PBE0-D3(BJ) run on the gas-phase reaction Pd(PF3)2 → Pd(PF3) + PF3 (remark: not checked against measurements) finished: ΔH_diss(298 K) of the bond = 127.0 kJ mol⁻¹, reaction entropy change at 298 K, 1 bar = 141 J/(mol K)
ωB97M(2)//PBE0-D3(BJ) run on the gas-phase reaction Ti(NMe2)4(OMe2) → Ti(NMe2)4 + Me2O (remark: not checked against measurements; a ligand is only loosely held) finished: ΔH_diss(298 K) of the bond = 12.9 kJ mol⁻¹
r²SCAN-D4//PBE0-D3(BJ) run on gas-phase reaction TiCl3(OH) → TiCl2(OH) + Cl finished: ΔH_diss(298 K) of the bond = 411.7 kJ mol⁻¹
ωB97M-V//PBE0-D3(BJ) run on gas-phase reaction SiMe3(SiH3) → SiMe3 + SiH3 finished: ΔH_diss(298 K) of the bond = 333.3 kJ mol⁻¹, reaction Gibbs free energy at 298 K and 1 bar = 285 kJ mol⁻¹, reaction Gibbs free energy at 500 K and 1 bar = 251 kJ mol⁻¹, reaction Gibbs free energy at 700 K and 1 bar = 219 kJ mol⁻¹
PBE0-D3(BJ) run on the gas-phase reaction CrO2(OEt)2 → CrO2(OEt) + OEt (remark: not checked against measurements) finished: ΔH_diss(298 K) of the bond = 277.8 kJ mol⁻¹, reaction entropy change at 298 K, 1 bar = 213 J/(mol K)
ωB97M-V//PBE0-D3(BJ) run on gas-phase reaction MoOBr3 → MoBr3 + O (remark: not checked against measurements) finished: ΔH_diss(298 K) of the bond = 569.3 kJ mol⁻¹, reaction Gibbs free energy at 298 K and 1 bar = 530 kJ mol⁻¹, reaction Gibbs free energy at 500 K and 1 bar = 504 kJ mol⁻¹, reaction Gibbs free energy at 700 K and 1 bar = 477 kJ mol⁻¹
ωB97M-V//PBE0-D3(BJ) run on gas-phase reaction ZrI(OMe)3 → Zr(OMe)3 + I (remark: not checked against measurements) finished: ΔH_diss(298 K) of the bond = 349.4 kJ mol⁻¹, reaction Gibbs free energy at 298 K and 1 bar = 305 kJ mol⁻¹, reaction Gibbs free energy at 500 K and 1 bar = 273 kJ mol⁻¹, reaction Gibbs free energy at 700 K and 1 bar = 240 kJ mol⁻¹
PBE0-D3(BJ) run on gas-phase reaction InMe2(nPr) → InMe2 + nPr (remark: not checked against measurements) finished: ΔH_diss(298 K) of the bond = 236.8 kJ mol⁻¹, reaction entropy change at 298 K, 1 bar = 182 J/(mol K)
ωB97M-V//PBE0-D3(BJ) run on gas-phase reaction V(OiPr)4 → V(OiPr)3 + OiPr (remark: not checked against measurements) finished: ΔH_diss(298 K) of the bond = 340.4 kJ mol⁻¹, reaction Gibbs free energy at 298 K and 1 bar = 275 kJ mol⁻¹, reaction Gibbs free energy at 500 K and 1 bar = 229 kJ mol⁻¹, reaction Gibbs free energy at 700 K and 1 bar = 183 kJ mol⁻¹
r²SCAN-D4//PBE0-D3(BJ) run on the gas-phase reaction MgCp2(NHMe2) → MgCp2 + HNMe2 (remark: not checked against measurements) finished: ΔH_diss(298 K) of the bond = 51.4 kJ mol⁻¹
ωB97M-V//PBE0-D3(BJ) run on gas-phase reaction ScCl3(NH2Me) → ScCl3 + MeNH2 (remark: not checked against measurements) finished: ΔH_diss(298 K) of the bond = 166.2 kJ mol⁻¹, reaction Gibbs free energy at 298 K and 1 bar = 122 kJ mol⁻¹, reaction Gibbs free energy at 500 K and 1 bar = 90 kJ mol⁻¹, reaction Gibbs free energy at 700 K and 1 bar = 58 kJ mol⁻¹
CCSD(T)//PBE0-D3(BJ) run on the gas-phase reaction ReCp(CO)2(PMe3) → ReCp(CO)(PMe3) + CO (remark: not checked against measurements; a ground state's spin is unsure) finished: ΔH_diss(298 K) of the bond = 299.0 kJ mol⁻¹
ωB97M(2)//PBE0-D3(BJ) run on gas-phase reaction TiMe → Ti + Me (remark: a ground state's spin is unsure) finished: ΔH_diss(298 K) of the bond = 205.0 kJ mol⁻¹
PBE0-D3(BJ) run on gas-phase reaction Ti(OMe)4(CO) → Ti(OMe)4 + CO (remark: not checked against measurements; a ligand is only loosely held) finished: ΔH_diss(298 K) of the bond = 7.5 kJ mol⁻¹, reaction entropy change at 298 K, 1 bar = 101 J/(mol K)
CCSD(T)//PBE0-D3(BJ) run on gas-phase reaction Ti(MeCp)Me3 → Ti(MeCp)Me2 + Me finished: ΔH_diss(298 K) of the bond = 243.8 kJ mol⁻¹
CCSD(T)//PBE0-D3(BJ) run on gas-phase reaction SiCl3(SH) → SiCl3 + SH (remark: not checked against measurements) finished: ΔH_diss(298 K) of the bond = 370.8 kJ mol⁻¹